Simulation summary

binary-encounter-Bethe (BEB) theory on G0W0 levels//ωB97X-D3(BJ) predicts that gaseous GeH2Et2 (name: diethylgermane) (remark: not checked against measurements) has an electron energy at the peak of the ionization cross section of 68 eV.